Computed values

Formula, Case, Theory, Remark, Result
gaseous AsHCl2, name: dichloroarsine, ωB97X-D3(BJ), -, zero-point energy E_ZP 0.300 eV
"NH2/NH-terminated amorphous Si3N4 (4.3 NH2/nm², 4.3 NH/nm²)", "reaction [C6H4N3]* + MoCl5 → Cl* + [C6H4N3]MoCl4 at a full inhibitor layer of benzotriazole (bound by benzotriazole + NH2* → C6H4N3* + NH3; 3.4 per nm²), 1.16 nm² surface unit cell", rev-vdW-DF2//r2SCAN+rVV10, not checked against measurements; its edge-sharing tetrahedra may be unusually reactive; one patch of a glass that a learned potential made; the slab has a lower form, reaction energy from the separated reactants to the adsorbed products -0.23 eV; ΔE_r for non-interacting reactants going to non-interacting products 0.48 eV
anatase cell of 8 TiO2 units with 1 N and 1 F occupying O positions, "most stable configuration found, fully relaxed cell", r2SCAN+rVV10, this method missed its lab check; these methods wrongly put other TiO2 phases below rutile, E − E_rutile 1.5 meV per formula unit
bare β-Ga2O3(010), "reaction Ga(Me2amd)2* + H(Me2amd)(g) → Ga(Me2amd)3* + H* (on O) (Me2amd = N,N'-dimethylacetamidinate) at a top Ga atom (originally bonded to 3 O), 1.37 nm² cell", r2SCAN+rVV10, "not checked against measurements; a state may be metastable; crowded by its periodic images; the surface is metastable, as it has a lower form", ΔE_uptake of the ligand -1.59 eV
cyclo[C(CH3)CH2CH2CH2CH]* → cyclo[C(CH3)CH2CH2CHCH]* + H* on the Sc/Si-terminated ScSi(010) surface (axes c < a < b), -, rev-vdW-DF2, the program warned about an electronic state, "transition-state C–H bond length for the bond being broken 1.60 Å; transition-state imaginary-mode wavenumber with immobile slab atoms, sign dropped 849 cm⁻¹; net Bader charge on the adsorbate in the activated complex -1.01 e; zero-point energy correction to the forward activation energy -0.19 eV"
reaction of adsorbed SiCH3 with adsorbed H to form adsorbed CH4 and adsorbed Si on molybdenum (110), -, optB88-vdW//rev-vdW-DF2, not checked against measurements, "reaction energy relative to isolated adsorbed species, without coadsorbate interactions 0.71 eV"
a-InGaZnO4 (cooling rate 270 K/ps), "Ga atom (bonded to 4 O; 3.72 Å from the defect) at an O vacancy (charge +2; the missing O was bonded to 2 In and 2 Zn; nearest metals In at 2.4 Å, Zn at 2.4 Å, In at 2.4 Å, Zn at 2.5 Å and Zn at 3.2 Å)", HSE06 on r2SCAN geometries, such values missed their lab check; a learned potential made the glass, ⁷¹Ga quadrupolar coupling constant C_Q 19.2 MHz
amorphous In-Ga-Zn oxide (In:Ga:Zn = 2:1:1), "Ga atom (neighbours O at 1.81, 1.81 and 1.85 Å; nearest metal Zn at 2.62 Å; 2.45 Å from the defect) with the most spin in its sphere at an O vacancy holding one H (charge 0; as H on metal; the missing O was bonded to 3 In and 1 Ga; nearest metals In at 1.8 Å, In at 2.4 Å, Ga at 2.5 Å, In at 3.5 Å and In at 3.6 Å)", LAK on r2SCAN geometries, a learned potential made the glass; this form is never the stable one in HSE06, atomic s spin population ρ_s in the PAW sphere 0.054 electrons; on-site p spin magnetisation within the PAW radius 0.089 electrons; d-orbital spin population in the atom's PAW sphere 0.017 electrons